Calculated properties

| crystal | space group | case | functional | remark | result |
|---|---|---|---|---|---|
| monoclinic HfO2 | P2_1/c | (Ba(Hf) + Si(Hf)) complex | HSE06 | the host may rearrange around Ba_Hf–Si_Hf(+1); a lower state of Ba_Hf–Si_Hf(+1) may be missing; shallow levels aren't counted | highest charge state in which the defect is stable 1 e |
| 4H-SiC | - | (P(C) + Sc(Si)) complex | HSE06 | shallow levels aren't counted | highest charge state in which the defect is stable 1 e; min. stable charge state 0 e |